Simulation summary

At the LDA level, the (111) facet of L12-ordered PtFe3 (4.3 Å thick) shows a total magnetic moment per atom of 2.2 μ_B/atom. According to PBE, the (100) facet of ordered Si0.5Sn0.5 in Imm2 (8.4 Å layer with hydrogen surface passivation) has a conduction band minimum below the vacuum level of 3.4 eV. At the rSCAN level, the (11-20) surface of AgGaSbCl in R3m (8.7 Å film) shows an ionization potential (IP) of 5.5 eV. According to PBE, a (10-10) slab of hafnium metal (thickness ~11 Å, W replacing the outermost Hf atoms) has a density of states within about 0.2 eV of the Fermi energy of 1.389 states/eV per atom. According to PBEsol, the (110) facet of Heusler MnCo2Si (3.9 Å thick) has a surface energy of 2.5 J/m². According to PBE, the (001) surface of Co in Fd-3m (7.6 Å film) has a total magnetic moment per atom of 1.8 μ_B/atom. According to PET-OMat-S (machine-learned potential), CdFeCoSb2P6O24 in R3 has a Voigt–Reuss–Hill shear modulus of 44.31 GPa, a VRH-averaged elastic modulus E of 109.5 GPa, a frequency of the highest optical mode at Γ in the computed cell of 1176 1/cm, an energy of mixing ΔE_mix (reference states: CdFe2Sb2P6O24 and CdCo2Sb2P6O24, both in space group R-3) of -0.539 meV per atom, a Voigt-Reuss-Hill Poisson ratio ν_VRH of 0.236 and a longitudinal sound velocity vl (polycrystalline) of 5.830 km s⁻¹. At the PBEsol level, the (010) facet of ordered Hf0.5Ti0.5Si0.5Ge0.5 in Pm (16.5 Å thick) shows a density of states within about 0.2 eV of the Fermi energy of 0.455 states/eV per atom. According to PBE, the (11-20) facet of ordered Ge0.75Si0.25 in R3m (9.9 Å layer with hydrogen surface passivation) has a conduction band minimum below the vacuum level of 3.2 eV. According to r²SCAN, GeBiSbTe4 in Cm (remark: doubtful: it includes the strain energy of another functional's geometry) has a ΔEf of -0.1 eV atom⁻¹. According to LDA, a 2D form of SnMoS4 in Pmmn (2L) has a cleavage energy of 0.4 J/m². At the PET-MAD-S 1.6 (machine-learned potential) level, a neutral Sn vacancy in Pt6GaSn in P4/mmm (32-atom cell, from the pure elements) shows a ΔEf of 2.4 eV. According to PET-OMAD-S (machine-learned potential), ordered SnAs0.75P0.25 in Pm-3m has a transverse acoustic velocity vT in polycrystalline form of 2.229 km s⁻¹ and a Debye temperature derived from elastic moduli of 261.9 K. According to PBEsol, Nb3Mo3N4 in P4mm has a ΔEf of -0.9 eV atom⁻¹. At the PBE level, the (10-10) facet of delafossite copper indium oxide (4.8 Å thick) shows a surface energy of 1.3 J/m². According to BLYP, a neutral vacancy on the Co sublattice in HT-lithium cobaltate (28-site supercell, all Δμ = 0 relative to the elemental phases) has a ΔEf of 2.3 eV.